Computed values

orthorhombic BaSrGe3 in #63, (001)-oriented surface, 10.5 Å thick film by DFT-PBEsol => work function 3.04 eV
tetragonal Sc4TiSb5 in #139, (110)-oriented surface, 11.5 Å thick film by DFT (r2SCAN) => work function 4.12 eV
rhombohedral Ba2Pt6GaAs in #166, (11-20)-oriented surface, 6.7 Å thick film by DFT-PBEsol => work function 4.42 eV
monoclinic Ti4TaRu in #12, (010)-oriented surface, 8.9 Å thick film by vdW-DF3-opt1 => work function 4.57 eV
hexagonal MnNi5 in #189, (10-10)-oriented surface, 14.8 Å thick film by DFT-PBEsol => work function 4.63 eV
hexagonal Sc2PdGa3 in #194, (10-10)-oriented surface, 13.7 Å thick film by hybrid DFT (HSE06) => work function 3.50 eV
monoclinic Ni8Ga2Sb in #12, (001)-oriented surface, 10.9 Å thick film by DFT-PBEsol => work function 4.64 eV
tetragonal Pt3AuZn4 in #123, (110)-oriented surface, 8.1 Å thick film by DFT (r2SCAN) => work function 4.80 eV
V3C, slab model of the (100) surface, approx. thickness 8 Å, Nb instead of the outermost V by DFT-PBEsol => work function 4.57 eV
monoclinic BaPtAuBiSb in #11, (010)-oriented surface, 4.8 Å thick film by DFT-PBEsol => work function 3.22 eV
BaMgIn3, (100) film, about 7 Å thick by DFT (LDA) => work function 3.35 eV
orthorhombic VRh5 in #65, (010)-oriented surface, 16.9 Å thick film by v2-sregTM => work function 4.76 eV